## ZrTaTi2Si4 (space group Pmmm)
GGA-PBEsol results
ΔH_f: -0.53 eV/atom

## ZrTe5 (space group Cmcm)
rev-vdW-DF2 results
ΔH_f: -0.48 eV/atom

## MnCo2PdNi4 (space group Pmmm)
LDA results
remark: doubtful
ΔH_f: 0.06 eV/atom

## HfPtSSe3 (space group Cm)
RPA@r2SCAN results
ΔH_f: -0.95 eV/atom

## RuPd4IrSi3 (space group Amm2)
r²SCAN results
ΔH_f: -0.55 eV/atom

## C13H10N4O5 (space group C2)
SevenNet-l3i5+D3(BJ) (machine-learned potential) results
ΔH_f: -0.20 eV/atom

## Ta2Ru4CoNi (space group P4/mmm)
LAK results
remark: doubtful: it includes the strain energy of another functional's geometry
ΔH_f: -0.15 eV/atom

## MoAu5 (space group Cmmm)
r²SCAN results
remark: not the ground state
ΔH_f: 0.23 eV/atom

## Co2CuAl4 (space group R-3m)
LAK results
remark: doubtful: it includes the strain energy of another functional's geometry
ΔH_f: -0.25 eV/atom

## Al2Ga2N2PAs (space group Cm)
HSE results
remark: doubtful: it includes the strain energy of another functional's geometry
ΔH_f: -0.49 eV/atom

## CaSnSeO6 (space group P312)
r²SCAN results
ΔH_f: -1.72 eV/atom

## Pb3Se2Te (space group P31m)
GGA-PBEsol results
ΔH_f: -0.33 eV/atom

## LuGaB2O6 (space group R-3)
r²SCAN results
ΔH_f: -2.86 eV/atom

## VW3 (space group Immm)
AM05 results
remark: doubtful: it includes the strain energy of another functional's geometry
ΔH_f: -0.08 eV/atom

## Fe6AlSn (space group P4/mmm)
WC results
ΔH_f: -0.07 eV/atom

## ScSeF (space group C2/m)
SevenNet-0+D3(BJ) (machine-learned potential) results
ΔH_f: -2.62 eV/atom

## Cu4AgSn (space group C2)
HSE results
ΔH_f: 0.02 eV/atom

## Au3Cu (space group I4/mmm)
LAK results
remark: doubtful: it includes the strain energy of another functional's geometry
ΔH_f: 0.04 eV/atom
experiment: Au3Cu (phase not stated): formation enthalpy = -16.1 kJ/mol (298 K)

## H2HgF4 (space group C2/m)
rev-vdW-DF2 results
ΔH_f: -1.50 eV/atom

## MgSn4Se5 (space group R-3m)
rMS-RPBEl results
remark: doubtful: it includes the strain energy of another functional's geometry
ΔH_f: -0.48 eV/atom

## LiPO2 (space group P21/m)
r2SCAN+D3(BJ) results
ΔH_f: -1.96 eV/atom

## HfV2C2 (space group R-3m)
GGA-PBEsol results
ΔH_f: -0.62 eV/atom

## Ta2SiGe3 (space group C2)
PET-OMAD-S (machine-learned potential) results
ΔH_f: -0.36 eV/atom

## CoTiN2 (space group P3m1)
r²SCAN results
ΔH_f: -0.79 eV/atom

## Au5Mn2Sb (space group I4/mmm)
vdW-DF-cx results
remark: doubtful: it includes the strain energy of another functional's geometry
ΔH_f: 0.08 eV/atom

## Sr5PbTe6 (space group P-31m)
GGA-PBEsol results
ΔH_f: -1.45 eV/atom

## SnZrSe2Te2 (space group Cm)
HSE06+D3(BJ) results
remark: doubtful: it includes the strain energy of another functional's geometry
ΔH_f: -0.73 eV/atom

## Pb3ZnSe3Te (space group Pmm2)
GGA-PBEsol results
ΔH_f: -0.28 eV/atom

## Ga4AlB3N8 (space group Pmm2)
PET-OMat-S (machine-learned potential) results
ΔH_f: -0.61 eV/atom

## ScCoC2 (space group P4/nmm)
HSE results
remark: doubtful: it includes the strain energy of another functional's geometry
ΔH_f: -0.23 eV/atom

## RbBiV2O6 (space group I-42m)
WC results
remark: doubtful: it includes the strain energy of another functional's geometry
ΔH_f: -1.98 eV/atom

## Zr5TaSi4 (space group P4/m)
GGA-PBEsol results
ΔH_f: -0.93 eV/atom